At the rVV10 level, InGa3Te3S (P3m1) shows a bulk elastic modulus of 27 GPa.
According to GFN1-xTB (tight binding), Cu$_{2}$ZnBr$_{4}$ (P-42m, No. 111) (at p = 4.5 GPa) (remark: doubtful: it relaxed to a cell whose proportions differ from the given one's by over 8%) has a volume per atom of 23.6 Å^3/atom.
According to rMS-RPBEl, ordered Mg$_{0.5}$Cd$_{0.25}$Zn$_{0.25}$O (P-4m2, No. 115) ((001)-plane biaxial strain: +1%) has a strain energy of 0.692 meV per atom and an average of the two in-plane principal stresses (tension taken as positive) of 0.814 GPa.
At the BEEF-vdW level, La4CoIr3Ge4 (I-42m) shows a density of electronic states g(E) within roughly 0.4 eV on either side of the Fermi level of 0.656 states/eV per atom, a spin polarisation of the electronic states near the Fermi level of 10.01 % and a maximum local spin moment of 0.873 μ_B.
According to PET-OMAD-S (machine-learned potential), CsCl-type RuSi (Pm-3m) (+2.25% shear strain between [110] and [001]) has a lowest optical phonon frequency at Γ (imaginary shown as negative) of 213.9 cm⁻¹.
According to DFT-PBEsol, BaCa$_{2}$Bi$_{2}$ (P-3m1, No. 164) has a calculated energy gap of 1.03 eV.
At the DFT-PBEsol level, MnFeAuC (P2/m, No. 10) shows a magnetization M of 1.02 μ_B/atom.
At the DFT-PBEsol level, Ba2SrPbSe4 (P2/m) shows a lowest optical phonon frequency at Γ (imaginary shown as negative) of 41.83 cm⁻¹, an average ε$_{∞}$ of 6.903 and a long-wavelength index of refraction (isotropic average) of 2.627.
At the revTPSS level, Al$_{2}$NP (R3m, No. 160) (at p = 5 GPa) shows a calculated energy gap of 0.00 eV.
According to r²SCAN+D3(BJ), tantalum diselenide (R-3m, No. 166) has a lowest optical phonon frequency at Γ (imaginary shown as negative) of 152.4 cm⁻¹.
At the HSE12 level, Na$_{2}$MgZrSe$_{4}$ (P2/m, No. 10) ((010)-plane biaxial strain: -0.5%) shows a calculated minimum vertical band gap of 1.767 eV.
According to r²SCAN+rVV10, YSc$_{2}$Rh$_{3}$Ni$_{6}$ (C2/m, No. 12) has a volume per atom of 13.7 Å^3/atom.
According to HSE06+BSE, AlHCl (I4/mmm) (on the lattice of InHCl) has a lowest direct exciton binding energy of 0.748 eV and an optical gap (lowest bright exciton) of 2.634 eV.
According to N12, As$_{5}$P$_{3}$ (P3m1, No. 156) (+1% [11-20] uniaxial strain) has a density of electronic states g(E) within roughly 0.2 eV on either side of the Fermi level of 0.129 states/eV per atom.
According to DFT (LDA), Ca$_{2}$ZnNi$_{2}$ (Immm, No. 71) ((100)-plane biaxial strain: -0.8%) has a density of electronic states g(E) within roughly 0.2 eV on either side of the Fermi level of 0.512 states/eV per atom.
According to MACE-MPA-0 (machine-learned potential), In3AlP2Sb2 (Pm) has a G$_{VRH}$ of 23.61 GPa, a polycrystalline Young's modulus (Hill) of 62.12 GPa, a Poisson's ratio (Voigt–Reuss–Hill average) of 0.316, a Vickers hardness H$_{V}$ from an empirical formula of 3.564 GPa, a polycrystalline P-wave velocity of 4.245 km/s and a shear sound speed (polycrystalline) of 2.203 km/s.
According to SevenNet-l3i5 (machine-learned potential), WRuCu$_{2}$ (Ama2, No. 40) has a formation energy of 0.19 eV per atom.
According to r²SCAN+rVV10, SeOCl$_{2}$ (P2$_{1}$/m, No. 11) has a volume per atom of 24.0 Å^3/atom.
According to r²SCAN0, CaHe2TiF6 (Fm-3m) has a calculated energy gap of 8.24 eV.
At the r²SCAN0 level, HgCd2STe2 (C2) shows a calculated minimum vertical band gap of 1.953 eV.
According to PET-MAD-S 1.6 (machine-learned potential), Cu$_{4}$Si (I4/m, No. 87) (+1.5% [001] uniaxial strain) has a volume per atom of 11.6 Å^3/atom.
According to DFT-PBEsol, LiCa$_{4}$Al$_{3}$N$_{6}$ (Im-3m, No. 229) (remark: without LO-TO splitting) has a highest-frequency Γ mode without LO–TO splitting of 1102 cm⁻¹.
At the DFT (LDA) level, VNi (P4/mmm, No. 123) shows a volume per atom of 11.1 Å^3/atom.
According to OFR2, Mn$_{5}$Ni (P-62m, No. 189) has a density of electronic states g(E) within roughly 0.2 eV on either side of the Fermi level of 1.281 states/eV per atom.
According to r²SCAN+D4, CsAuZnSe$_{2}$ (Cmme, No. 67) has a volume per atom of 28.7 Å^3/atom.
According to DFT-r2SCAN, tin sesquioxide (R-3, No. 148) (+2.4% equibiaxial strain in (0001), other strain components zero) has a calculated minimum vertical band gap of 2.809 eV.
According to r²SCAN+D3(BJ), RbTlCuAuI$_{4}$ (C2, No. 5) (+0.5% [100] uniaxial strain) has a volume per atom of 37.8 Å^3/atom.
According to DFT-PBEsol, ordered In$_{0.2}$Ga$_{0.8}$N (I-4, No. 82) has a lowest optical phonon frequency at Γ (imaginary shown as negative) of 155.7 cm⁻¹.
According to DFT-PBEsol, HgSnSe$_{2}$ (P4/mmm, No. 123) has a bulk elastic modulus of 63 GPa.
According to DFT-r2SCAN, Mn$_{2}$FeIn (P4/mmm, No. 123) (remark: doubtful: it relaxed to a cell whose proportions differ from the given one's by over 8%) has an elastic stiffness constant C$_{12}$ of 57.15 GPa, an elastic stiffness constant C$_{13}$ of 62.00 GPa, an elastic stiffness constant C$_{33}$ of 110.6 GPa, an elastic stiffness constant C$_{44}$ of 80.24 GPa, a maximum local spin moment of 3.862 μ_B and a Poisson's ratio (Voigt–Reuss–Hill average) of 0.227.
At the AM05 level, B$_{3}$N$_{2}$P (I-4m2, No. 119) (+4.5% [100] uniaxial strain, lateral dimensions fixed) shows a strain energy of 26.31 meV per atom and a uniaxial tensile stress (negative in compression) of 23.60 GPa.
At the DFT-r2SCAN level, Mn2B (I4/mcm) (at 8 GPa) shows a lowest optical phonon frequency at Γ (imaginary shown as negative) of 240.2 cm⁻¹.